Calculated properties

Q: What does WC give for NaSr₃BiO₆ (R3̄c)?
A: The conduction-band effective mass is 0.43 m_e.

Q: What does DFT (LDA) give for H₂S (P4₂nm)?
A: The conduction-band effective mass is 0.35 m_e.

Q: What does mBJ give for ScInO₃ (R3c) (using the ScBiO₃ cell parameters)?
A: The conduction-band effective mass is 0.49 m_e.

Q: What does SCAN give for trigonal K₃NaSe₂O₈?
A: The conduction-band effective mass is 0.56 m_e.